Computed values

Formula, Case, Theory, Remark, "E_f(vacancy) (vs. N2 at 0 K, uncorrected) [eV]"
a shorted capacitor of wurtzite AlN (0001) between O-ended RuO2(101) electrodes, "8 cation planes thick, rutile RuO2 strained to fit the film, single domain, polarized from bottom to top, with one N vacancy in the outermost layer at the bottom interface, one per 50 Å², neutral cell", LDA on r2SCAN+rVV10 geometries, not checked against measurements; an electrode reconstructed; the defect may be spread over several sites, -1.05